formula & system & functional & remark & binding energy to a neighboring W vacancy (positive = attractive) [eV] & vacancy-mechanism activation energy referenced to W self-diffusion, ΔE$_{m}$ − E$_{b}$ with E$_{b}$ positive for attraction [eV] \\
\hline
Pt-for-W substitution in amorphous W$_{50}$Si$_{20}$N$_{30}$ & mean over sites & PBEsol on r2SCAN geometries & not checked against measurements; a learned potential made the glass; only 2 sites gave a value; sites were chosen for an easy hop of the host's atom & 0.18 & -1.28 \\